Computed values

When scission of surface-bound CHCCHCC into surface-bound CCHCC and CH on Ru(0001) is calculated with rev-vdW-DF2 (remark: not checked against measurements), the ΔE_rxn (species adsorbed separately) is 0.07 eV.
When Cl at the coincidence interface of Cu(111) with β-Si3N4(0001) (one solute atom per 0.50 nm², matched at 9:1 surface cells, rotated by 0°, Si3N4 strained by -0.3% and -0.3%) is calculated with RPBE (remark: the same calculation in r2SCAN missed its lab check; an idealized interface, with no sites tried inside the Si3N4; the conductor would break within itself first; the fracture surfaces are metastable), the Rice-Wang change in cleavage work per impurity atom (negative when embrittling), impurity left on the Cu side of the cleaved interface is -2.19 eV.
We ran one-shot HSE06 on r2SCAN+rVV10 orbitals and geometries on a freestanding ZrO2 membrane with (111) faces and 5 cation layers, derived from the polar oIII polymorph (Pca2_1) (polar axis c, with 1 × (O²⁻ added on the positive face and O²⁻ taken off on the negative face) per 46 Å² cell) (remark: not checked against measurements; the k-mesh can miss a band edge) and found that its IP of the P+ surface is 6.90 eV, its ionisation energy at the polarisation's negative face is 6.71 eV, its electron affinity E_vac − EC on the side with positive bound polarization charge is 1.78 eV, its electron affinity χ of the negatively poled surface is 1.59 eV and its computed band gap (counting any surface states) is 5.1 eV.
We ran ωB97M-V//ωB97X-D3(BJ) on gaseous acnac (name: the neutral radical of the 4-methylamino-3-penten-2-onato ligand) and found that its AEA is 2.27 eV.
When an In atom (bonded to 5 O and 1 H; to 6 O without the defect; 2.19 Å from the defect) at an O vacancy holding two H (charge 0; as two H on metals; the missing O was bonded to 1 In and 2 Ga; nearest metals Ga at 1.6 Å, In at 2.2 Å, Ga at 2.5 Å, Zn at 2.9 Å and Ga at 3.6 Å) in amorphous InGaZnO4 of low density (5.53 g/cm³) is calculated with LAK on r2SCAN geometries (remark: such values missed their lab check, which had only other elements; a learned potential made the glass), the ¹¹⁵In NMR quadrupolar coupling parameter C_Q is 289 MHz.
We ran ωB97M-V//ωB97X-D3(BJ) on the removal of one bromine atom from an isolated IrO2Br2 molecule to leave IrO2Br (remark: not checked against measurements) and found that its BDE at 0 K is 0.80 eV.
We ran ωB97M-V//ωB97X-D3(BJ) on the gas-phase dissociation MeOH⁺ → CH3 + OH⁺ (parent molecule: methanol) (remark: not checked against measurements) and found that its 0 K dissociation energy is 6.28 eV.
We ran RPBE on cluster of 3 Pd atoms on Cu(111) (most stable configuration found, no reaction with the surface) (remark: the same calculation in r2SCAN+rVV10 missed its lab check; this method wrongly makes the bulk metal magnetic) and found that its formation energy per metal atom (reference: bulk metal) is 0.36 eV.
We ran DFT-r2SCAN on lithium interstitial in amorphous Ru50Ta50 (largest-void insertion with ionic relaxation, mean of the per-site values) (remark: not checked against measurements; a learned potential made the glass; some hops end in hardly any well) and found that its solution energy at the easiest hop's saddle against bulk Li is 1.80 eV.
We ran PBEsol on r2SCAN+rVV10 geometries on a Pca2_1 HfO2(001) ferroelectric capacitor with Si-terminated CoSi2(001) electrodes under short-circuit boundary conditions (monodomain ferroelectric 8 cation layers thick, CoSi2 (CaF2 structure) constrained to its in-plane lattice, abrupt interfaces, polarization with respect to Fm-3m fluorite) (remark: the same calculation in HSE06 missed its lab check; the electrode is strained by up to 5.6%) and found that its Schottky barrier for electrons ΦBn (P away from the contact) is 1.61 eV, its Schottky barrier for electrons ΦBn (P toward the contact) is 1.52 eV, its hole injection barrier at the electrode from which the polarization points away is 2.75 eV and its hole Schottky barrier height with polarization pointing toward the interface is 2.83 eV.
We ran rev-vdW-DF2 on the reaction Rh(CH2CHCHCH2)(Cp)* + H* → Rh(CH2CHCHCH2)* + CpH* on Rh(111) (remark: the saddle is only one stage's, and another may be higher; a lower path, on which other bonds change too, may exist; DFT didn't follow the whole path) and found that its dTS(Rh-C), breaking bond is 2.11 angstrom, its C···H distance in the TS geometry (bond making) is 1.35 angstrom, its ν_imag of the transition state (magnitude, slab frozen) is 506 1/cm, its net QTAIM charge on the adsorbate in the transition state is 0.18 e and its ZPE correction to the forward barrier is 0.00 eV.
When an O atom (neighbours Zn at 2.00 Å (which has 4 O), Zn at 2.01 Å (4 O), In at 2.09 Å (5 O), In at 2.25 Å (6 O)) in amorphous In-Zn oxide (In:Zn = 1:1) (defect-free, quenched sample 4) is calculated with r2SCAN ΔSCF (remark: not checked against measurements; a learned potential made the glass), the XPS chemical shift ΔEb of the O 1s level relative to its mean in the defect-free film is 0.08 eV.
We ran r2SCAN+rVV10 on the reaction [C11H19O2]* + Hf(NMe2)4 → NMe2* + [C11H19O2]Hf(NMe2)3* (Hf(NMe2)4 = tetrakis(dimethylamido)hafnium) at a full inhibitor layer of 2,2,6,6-tetramethyl-3,5-heptanedione (enol) (bound by Hthd + OH* → C11H19O2* + H2O; 1.4 per nm²), less one molecule per cell, on a-SiO2 with a surface OH coverage of 4.1 per nm² (1.45 nm² supercell) (remark: not checked against measurements; from a constrained structure, not a true saddle; one patch of a glass that a learned potential made; the slab has a lower form) and found that its apparent activation energy relative to the separated reactants is 0.79 eV and its activation energy from the adsorbed state is 1.98 eV.
We ran DFT-r2SCAN on a H interstitial in gallium phosphide (charge -1, atom: P with 4 Ga at 2.35 to 2.68 Å, 4.4 Å from the defect) and found that its ground-state partial charge on phosphorus from Bader analysis is -0.79 e and its change in P Bader charge relative to the perfect crystal is 0.01 e.
When acid hydrolysis of the Si–N bond in the silicon nitride cluster model SiF3-NH2 by H3O⁺ in aqueous solution (3 additional explicit water molecules, 1 M etchant, associative mechanism) is calculated with B3LYP-D4/C-PCM (remark: this method missed its lab check; probably too high, as the hydronium must stay beside the bond; ωB97M-V's Si-N barriers are far below those from measured etch rates), the free-energy increase ΔG at 25 °C between the two states identified by ωB97M-V as setting the barrier is 52.5 kJ mol⁻¹.
We ran harmonic transition-state theory on RPBE//rev-vdW-DF2 on the reaction HCl* + O* → OH* + Cl* on Ni/Si-terminated NiSi(111) precovered with 10.4 O per nm² (1.16 nm² cell) (remark: the surface itself rearranges; the layer rearranges into a lower form than its reference; an adsorbed state may be short-lived; the layer has a lower arrangement that the search missed; the layer rearranges into a higher form than its reference, and a lower one may exist; the search may have missed a lower arrangement of the layer; may include a further rebuilding of the surface) and found that its log10 of the backward rate constant in site⁻¹ s⁻¹ at 300 °C and unit coverages is 3.9.
When an O atom (bonded to 1 Al at 1.89 Å, 1 W at 2.01 Å and 1 Hf at 2.09 Å; bonded to the added Al; 2.0 Å into the monoclinic HfO2(010) from the electrode's outer plane) at Al on Hf's site (3.0 Å into the monoclinic HfO2(010) from the electrode's outer plane) in a stack of W(110)/m-HfO2(010)/W(110) MIM structure with 5.6 added oxygen atoms per nm² is calculated with LAK ΔSCF on r2SCAN geometries (remark: atoms' shifts narrowly missed their lab check; one small model of the interface; the shift's zero is unsure by a few tenths of an eV), the O 1s core-level binding-energy shift ΔEB from the mean peak position 3 to 5.5 Å from the metal in monoclinic HfO2(010) with the defect absent is -1.02 eV.
We ran HSE06 (relaxed in HSE06) + transition-state theory with r2SCAN prefactors on the V_O-2H complex in a-InGaO with In:Ga = 1:5 (site average) (remark: a learned potential made the glass; not checked against measurements) and found that its common logarithm of the jump frequency in s⁻¹ for the lowest-barrier H migration step among metal cations, charge state 0, at 100 °C is -0.1, its common logarithm of the jump frequency in s⁻¹ for the lowest-barrier H migration step among metal cations, charge state 0, at 250 °C is 3.6 and its common logarithm of the jump frequency in s⁻¹ for the lowest-barrier H migration step among metal cations, charge state 0, at 400 °C is 5.7.
When the gas-phase reaction MgCp(OiPr) → MgCp + OiPr is calculated with a collision-limit estimate on CCSD(T)//PBE0-D3(BJ) (remark: not checked against measurements), the upper-limit estimate of log10(k∞ / s⁻¹) at T = 200 °C is -27.6, the upper-limit estimate of log10(k∞ / s⁻¹) at T = 300 °C is -19.7 and the upper-limit estimate of log10(k∞ / s⁻¹) at T = 400 °C is -14.1.
We ran r2SCAN on r2SCAN+rVV10 geometries on the reaction Si-N + H2 → Si-H + H-N of one molecule with one Si-N bond in amorphous Si2N2O network (one bond chosen for a low-lying TS, d(Si–N) = 1.77 Å, ∠Si–N–Si = 120° and 132° from this bond, 4 N on the attacked Si, 3 Si on the leaving N) (remark: barely checked against measurements; a learned potential made the glass; other bonds change too; probably about 0.2 eV too low, to judge by coupled cluster on molecules; the highest of 2 saddles) and found that its transition state energy ETS (referenced to the free gas and pristine glass) is 1.34 eV and its Ea (from the molecule's lowest state next to the bond) is 0.68 eV.
When [Ga(C2H6O7P2)(OH)(H2O)3] dissolved in water (octahedral, singlet, ligand bound by 2 phosphoryl O, protonated at alcohol O and phosphoryl O ×2; ligand, in any protonation state: 1-hydroxyethane-1,1-diphosphonate) is calculated with ωB97M-V/SMD//B3LYP-D4 with no outer waters, the Ga partial atomic charge (IAO) is 1.30 e, the intrinsic atomic orbital charge on the 1-hydroxyethane-1,1-diphosphonate ligand is -1.41 e, the OH ligand charge (IAO) is -0.48 e, the mean IAO charge of the aqua ligands is 0.20 e and the max q_IAO(H) is 0.446 e.
When the reaction CH2NC(CH3)NCH* → CH2NC(CH3)NC* + H* on Ni-terminated δ-Ni2Si(100) (axes b < a < c) is calculated with optB88-vdW//rev-vdW-DF2 (remark: the same calculation in rev-vdW-DF2 missed its lab check), the activation energy from the adsorbed reactant is 0.71 eV.
When the reaction Ni(dmap)2(g) + 2 SiH3CH3(g) → NiSi2(s) + CH3N(CH3)CH2C(CH3)O(g) + CH3NCH2(g) + HCHO(g) + C2H2(g) + 5 H2(g) + 2 CH3(g) (dmap: 1-dimethylamino-2-propoxide) is calculated with r2SCAN+rVV10//rev-vdW-DF2 (remark: this method missed its lab check, putting depositions too far uphill), the ΔEel for the reaction is 9.04 eV, the ΔG_rxn (200 °C, each gas at 1 bar) is 2.18 eV, the ΔG_rxn (300 °C, each gas at 1 bar) is 0.98 eV and the ΔG_rxn (400 °C, each gas at 1 bar) is -0.23 eV.
When the gas-phase reaction Al(C2H5)2F → Al(C2H5)(CH2)F + CH3 is calculated with CCSD(T)//PBE0-D3(BJ) (remark: not checked against measurements), the reaction enthalpy at 298 K is 337.9 kJ mol⁻¹.